Task: estimate the r²SCAN result for Ti (space group R$\bar{3}$m).
Answer: ε$_{2}$^inter(3 eV) 16 and ε$_{2}$^inter(5 eV) 5.1

Q: What does r²SCAN give for Au2 Ge1 Mg4 (space group R$\bar{3}$m)?
A: The ε$_{2}$^inter(3 eV) is 7.2 and the ε$_{2}$^inter(5 eV) is 3.9.

Q: What does r²SCAN give for Mg3 Ru2 Sn3 Zn1 (space group P$\bar{6}$2m)?
A: The ε$_{2}$^inter(0.5 eV) is 40, the ε$_{2}$^inter(0.75 eV) is 29, the ε$_{2}$^inter(1 eV) is 20, the ε$_{2}$^inter(1.25 eV) is 20, the ε$_{2}$^inter(1.5 eV) is 19 and the ε$_{2}$^inter(2 eV) is 18.

Q: What does r²SCAN give for Au5 Sn2 Sr2 (space group C2/m)?
A: The ε$_{2}$^inter(3 eV) is 8.3 and the ε$_{2}$^inter(5 eV) is 4.8.

Task: estimate the r²SCAN+rVV10 result for Ba2 Bi4 Pd1 Pt3 (space group P$\bar{4}$m2).
Answer: ε$_{2}$^inter(3 eV) 10 and ε$_{2}$^inter(5 eV) 8.3

Q: What does r²SCAN+rVV10 give for Al1 Ba2 Bi2 (space group Ibam)?
A: The ε$_{2}$^inter(0.5 eV) is 14, the ε$_{2}$^inter(0.75 eV) is 13, the ε$_{2}$^inter(1 eV) is 7.6, the ε$_{2}$^inter(1.25 eV) is 4.6, the ε$_{2}$^inter(1.5 eV) is 6.4 and the ε$_{2}$^inter(2 eV) is 10.

Task: estimate the r²SCAN result for Mg2 Pt1 (space group I4/mcm).
Answer: ε$_{2}$^inter(3 eV) 9.0 and ε$_{2}$^inter(5 eV) 4.7

Q: What does r²SCAN give for Hf2 N2 Sc1 (space group Immm)?
A: The ε$_{2}$^inter(3 eV) is 12 and the ε$_{2}$^inter(5 eV) is 6.0.